1. first intermediate in the aqueous cleavage of the Si-H bond of SiH(OH)2-H by OH⁻, 3 further explicit waters, etchant at 1 mol/L, associative path; at this point: adduct: ωB97M-V/SMD//B3LYP-D4 Si-H Wiberg bond order (bond to the leaving group) 0.73, q_IAO(central Si) 1.37 e, IAO charge on the leaving H -0.31 e
2. first intermediate in the aqueous cleavage of the Si-H bond of Si(SiH3)F2-H (a cluster model of silicon) by HF2⁻ with NH4⁺, 3 further explicit waters, etchant at 1 mol/L, its parts already together, associative path; at this point: adduct: ωB97M-V/SMD//B3LYP-D4 Si-H Wiberg bond order (bond to the leaving group) 0.87, q_IAO(central Si) 1.34 e, IAO charge on the leaving H -0.21 e